Crystal  Space group  Case  Method  Result
rhombohedral As₆Mn₄S₃  R3m  arsenic-site silicon (Si_As) (site 2 of 4), 1 in every 12 substituted  DFT-LDA  D(E) averaged from about 0.4 eV below to about 0.4 eV above EF 0.493 states/eV per atom
L21 Au₂InZr  -  neutral interstitial hydrogen (Hᵢ), 32-atom simulation cell  DFT (r2SCAN)  D(E) averaged from about 0.4 eV below to about 0.4 eV above EF 0.352 states/eV per atom
rhombohedral As₃Cd₄Na  R3̄m  cadmium-site gallium (Ga_Cd) (4-fold site), 1 in every 16 substituted  DFT (PBEsol)  D(E) averaged from about 0.4 eV below to about 0.4 eV above EF 0.112 states/eV per atom
MgPtAl  Pnma  neutral Al interstitial, 24-atom cell  MN12-L  D(E) averaged from about 0.4 eV below to about 0.4 eV above EF 0.315 states/eV per atom
orthorhombic Ag₃Al₄AuSr₂  C222  aluminum-site tin (Sn_Al) (site 2 of 3), 1 in every 12 substituted  HISS  D(E) averaged from about 0.4 eV below to about 0.4 eV above EF 0.350 states/eV per atom
tetragonal CaRh₂Si₂  I4/mmm  -  DFT (PBEsol)  D(E) averaged from about 0.4 eV below to about 0.4 eV above EF 0.352 states/eV per atom
tetragonal Ge₂La₂Mg  P4/mbm  neutral germanium antisite on the magnesium site (Ge_Mg), 30-atom simulation cell  DFT-LDA  D(E) averaged from about 0.4 eV below to about 0.4 eV above EF 0.399 states/eV per atom
Mg3FeAl9Si5  P31m  -  rMGGAC  D(E) averaged from about 0.4 eV below to about 0.4 eV above EF 0.171 states/eV per atom
cubic C₄Hf₃V  Pm3̄m  neutral vacancy on the vanadium sublattice (v_V), 32-atom simulation cell  hybrid DFT (HSE06)  D(E) averaged from about 0.4 eV below to about 0.4 eV above EF 0.198 states/eV per atom
Zr3Ti2Pt3  P63/mcm  neutral Ti vacancy, 32-atom cell  DFT (r2SCAN)  D(E) averaged from about 0.4 eV below to about 0.4 eV above EF 0.913 states/eV per atom
tetragonal GeNi₅Si  P4/mmm  -  HSEsol  D(E) averaged from about 0.4 eV below to about 0.4 eV above EF 0.193 states/eV per atom
rhombohedral AuN₄Sr₈  R3̄m  strontium-site barium (Ba_Sr) (site 1 of 2), 1 in every 16 substituted  BEEF-vdW  D(E) averaged from about 0.4 eV below to about 0.4 eV above EF 0.271 states/eV per atom
HfMn2Pt9  P4/mmm  neutral Pt vacancy (site 2 of 4), 24-atom cell  r2SCAN+rVV10  D(E) averaged from about 0.4 eV below to about 0.4 eV above EF 0.633 states/eV per atom; spin polarization ratio near the Fermi energy 18.20 %; total spin magnetic moment of the cell 17.43 μ_B; largest single-site spin moment (m_max) 4.229 μ_B
hexagonal AsPtY  P6₃/mmc  -  DFT (PBEsol)  D(E) averaged from about 0.4 eV below to about 0.4 eV above EF 0.268 states/eV per atom
Ca2RuZn3  R-3m  neutral Ca-on-Ru antisite, 24-atom cell  DFT-LDA  D(E) averaged from about 0.4 eV below to about 0.4 eV above EF 0.566 states/eV per atom
triclinic Ag₂STe₂  P1̄  -  optPBE-vdW  D(E) averaged from about 0.4 eV below to about 0.4 eV above EF 0.400 states/eV per atom
trigonal ordered SnS₁.₅Te₀.₅  P3m1  -  HSE06+D3(BJ)  D(E) averaged from about 0.4 eV below to about 0.4 eV above EF 0.146 states/eV per atom
AlCTi₂ MAX phase  -  aluminum-site manganese (Mn_Al), 25% Mn-doped  hybrid DFT (HSE06)  D(E) averaged from about 0.4 eV below to about 0.4 eV above EF 0.313 states/eV per atom; spin polarization ratio near the Fermi energy 9.73 %; total spin magnetic moment of the cell 3.247 μ_B; largest single-site spin moment (m_max) 4.217 μ_B
triclinic ordered Cs₀.₅Rb₀.₅Hg  P1̄  -  r2SCAN+SOC  D(E) averaged from about 0.4 eV below to about 0.4 eV above EF 0.654 states/eV per atom
D022 Al₃V  -  -  DFT (PBEsol)  D(E) averaged from about 0.4 eV below to about 0.4 eV above EF 0.295 states/eV per atom
orthorhombic Cu₃S₄Sb  Pmn2₁  copper-site tellurium (Te_Cu) (site 1 of 2), 1 in every 12 substituted  hybrid DFT (HSE06)  D(E) averaged from about 0.4 eV below to about 0.4 eV above EF 0.241 states/eV per atom
orthorhombic GeIn₂P₄Sn  Fmm2  neutral vacancy on the germanium sublattice (V_Ge), 32-atom simulation cell  DFT (PBEsol)  D(E) averaged from about 0.4 eV below to about 0.4 eV above EF 0.167 states/eV per atom
orthorhombic PdTi₂  Fmmm  -  optB88-vdW  D(E) averaged from about 0.4 eV below to about 0.4 eV above EF 0.790 states/eV per atom
tetragonal Pd₅Ti₃  P4/mmm  palladium-site niobium (Nb_Pd) (next to 9 Pd and 5 Ti), 1 in every 20 substituted  HISS  D(E) averaged from about 0.4 eV below to about 0.4 eV above EF 0.463 states/eV per atom